First-principles data

We ran rev-vdW-DF2 on Mo((CH3)3CN)2(NH3)* → Mo((CH3)3CN)2* + NH3* over Mo/N-terminated β-Mo2N(001) and found that its Mo-N bond length in the transition state (breaking bond) is 2.97 angstrom, its imaginary frequency of the transition state (magnitude, rigid slab) is 147 cm^-1, its net Bader charge of the adsorbate at the transition state is -0.80 e and its ZPE difference between transition state and initial state is -0.07 eV.